{"formula": "Mo3Mn3B4 (molybdenum manganese boride)", "sg": "#38", "case": "(122) surface plane", "xc": "RPBE", "remark": "on the MoB side of (122), next to B, Mn and Mo", "RPBE energy of N2 fragments coadsorbed on neighboring sites [eV]": -1.62}